{"compound": "Al2O3 on (001) silicon", "system": "O vacancy with added 2 H (charge +2; 1.0 Å into the amorphous Al2O3 from the interface; nearest its centre are H at 1.3 Å, O at 1.4 Å and O at 1.8 Å) in a stack", "method": "PBEsol on HSE06 geometries", "remark": "atoms' shifts narrowly missed their lab check; one small model of the interface; includes a wider rearrangement of the stack; the passivant doesn't stay bonded at the defect", "initial-state O 1s binding-energy shift caused by the defect (one atom 3.0 Å from the defect's centre) [eV]": -0.88, "initial-state Al 2p binding-energy shift caused by the defect (one atom 3.2 Å from the defect's centre) [eV]": 1.09, "initial-state O 1s binding-energy shift caused by the defect (one atom 3.4 Å from the defect's centre) [eV]": 1.30, "initial-state Si 2p binding-energy shift caused by the defect (one atom 3.4 Å from the defect's centre) [eV]": 0.56, "initial-state Si 2p binding-energy shift caused by the defect (one atom 3.5 Å from the defect's centre) [eV]": -1.24, "initial-state Si 2p binding-energy shift caused by the defect (one atom 3.6 Å from the defect's centre) [eV]": -0.13}
{"compound": "OH-terminated α-cristobalite SiO2(101) with 4.9 OH nm⁻² as single silanols", "system": "reaction O-SiH2(NHtBu)* + N2O → O-SiH(NHtBu)(OH)* + N2 (oxidant's insertion; following O-H* + SiH2(NHtBu)2 → O-SiH2(NHtBu)* + tBuNH2; the grafted Si is bonded to one O of the surface), 1.63 nm² cell", "method": "r²SCAN+rVV10", "remark": "not checked against measurements", "adsorption energy before reaction (negative if bound) [eV]": -0.32, "reaction energy (from the separated reactants to the separated products) [eV]": -4.23, "reaction energy (from the separated reactants to the adsorbed products, before desorption) [eV]": -4.39, "desorption energy of the gaseous product [eV]": 0.16}
{"compound": "Si(110) with one H on every top Si atom after H→I exchange of 9.6 per nm²", "system": "1.25 nm² cell", "method": "r²SCAN+rVV10", "remark": "a rebuilt layer, which a real surface needn't reach; this method missed its lab check on level shifts", "shift of the vacuum level from the unmodified surface (against the potential deep in the slab) [eV]": 0.62}
{"compound": "Si-Si bond-breaking attack of OH⁻(aq) on the SiH2F-SiH3 cluster model of silicon", "system": "3 further explicit waters, etchant at 1 mol/L, associative path", "method": "B3LYP-D4/C-PCM", "remark": "this method missed its lab check; rough, as its top isn't a saddle", "Gibbs energy rise at 25 °C (between the two points that set ωB97M-V's barrier) [kJ/mol]": 33.8}
{"compound": "rhombohedral AlLaO3", "space_group": "R-3c, No. 167", "system": "Si substituting for Al adjacent to an O vacancy (Si_Al–V_O), in its lowest form at each charge", "method": "DFT-HSE06", "remark": "rough, as the host's stress is far from linear; not checked against measurements", "relaxation volume (charge +1, Fermi level at the valence band top) [Å³]": -4.9, "relaxation volume (charge +1, Fermi level at the conduction band bottom) [Å³]": -6.4, "slope of the formation energy with tensile biaxial strain in the (001) plane (charge +1, Fermi level at the valence band top) [meV/%]": 114, "slope of the formation energy with tensile strain under uniaxial stress along [100] (charge +1, Fermi level at the valence band top, minimum over orientations) [meV/%]": -12, "slope of the formation energy with tensile strain under uniaxial stress along [100] (charge +1, Fermi level at the valence band top, maximum over orientations) [meV/%]": 45}
{"compound": "a-InZnO (In:Zn = 1:1)", "system": "O atom (of a hydroxyl; neighbours Zn at 2.01 Å (which has 3 O), In at 2.17 Å (5 O); H at 1.001 Å; 1.0 Å from the defect) at an O vacancy holding two H (charge +2; as one H on metal and a hydroxyl; the missing O was bonded to 3 In and 1 Zn; nearest metals Zn at 1.8 Å, In at 2.2 Å, In at 2.3 Å, In at 2.8 Å and In at 3.0 Å)", "method": "DFT-r2SCAN", "remark": "not checked against measurements; a learned potential made the glass; without the cell's charged background, about 0.2 eV higher per unit of positive charge; with the core hole its sign may differ", "initial-state O 1s binding-energy shift (relative to its element's mean in the defect-free film) [eV]": 0.92, "initial-state O 1s binding-energy shift (relative to the same atom without the defect) [eV]": 1.24}
{"compound": "isolated neutral Tc–Re diatomic system", "system": "lowest electronic state found, relative to the separate atoms", "method": "scalar-relativistic r²SCAN", "remark": "not checked against measurements", "interaction energy (0.35 Å apart) [eV]": 10736.7, "interaction energy (0.4 Å apart) [eV]": 7352.7, "interaction energy (0.45 Å apart) [eV]": 5120.8, "interaction energy (0.5 Å apart) [eV]": 3606.9, "interaction energy (0.6 Å apart) [eV]": 1924.6, "interaction energy (0.7 Å apart) [eV]": 1099.1}
{"compound": "palladium (111) surface, bare before adsorption, with 7.6 × 10¹⁴ Cl atoms/cm² adsorbed", "system": "0.79 nm² cell", "method": "r²SCAN+rVV10", "remark": "from a provisional projection; its electronic state is in doubt; r2SCAN+rVV10's magnetism here may be an artefact", "mean Cl-Pd ICOHP (added Cl bonded to 3 Pd, in an fcc hollow) [eV]": -1.43, "mean Cl-Pd bond order ICOBI (added Cl bonded to 3 Pd, in an fcc hollow)": 0.22}
{"compound": "free-standing (001) slab of polar orthorhombic (Pca21) Hf0.5Zr0.5O2 with 6 cation layers", "system": "polar axis c, Hf and Zr in alternate planes, 1×2 cell, with 3 × (F⁻ added on the positive face and O replaced by F on the negative face) per 53 Å² cell", "method": "r²SCAN+rVV10", "remark": "not checked against measurements; includes the effect of the field from its faces' net charge; it may have no barrier to the lower form; rough, as the bare film leaves this phase; only metastable", "energy change from the bare film (per pair of charges put on the faces, taking up HF and giving off H2O, negative if favorable) [eV]": -2.439}
{"compound": "single In adatom at a close-packed step of Al(100)", "method": "transition-state theory on r²SCAN+rVV10", "remark": "this method missed its lab check on barriers", "rate per path of hopping on the terrace (25 °C) [s⁻¹]": 1.3e+07, "rate per path of hopping on the terrace (100 °C) [s⁻¹]": 1.4e+08, "rate per path of hopping on the terrace (250 °C) [s⁻¹]": 2.1e+09, "rate per path of hopping on the terrace (400 °C) [s⁻¹]": 9.3e+09}
{"compound": "initially bare Mo(100), then modified (added F: 2.5 per nm²)", "system": "recoil ejection of Mo from the surface, kick along the outward normal to the Mo atom, which has 9 Mo-Mo and 1 Mo-F bonds to the surface and lies 1.70 Å below the highest atom, 0.79 nm² cell at 0 K", "method": "r²SCAN molecular dynamics", "remark": "not checked against measurements", "outward kinetic energy left to the Mo once it has escaped (estimated after a recoil of 7.291 eV) [eV]": 0.15, "outward kinetic energy left to the Mo once it has escaped (estimated after a recoil of 7.909 eV) [eV]": 0.70, "outward kinetic energy left to the Mo once it has escaped (estimated after a recoil of 10.32 eV) [eV]": 2.83}
{"compound": "fragmentation of the vapor-phase MoCl5(py) complex on electron capture into a MoCl5⁻ ion and a pyridine molecule", "system": "py: pyridine", "method": "r²SCAN-D4//ωB97X-D3(BJ)", "remark": "not checked against measurements", "thermochemical threshold energy at 0 K [eV]": -2.78}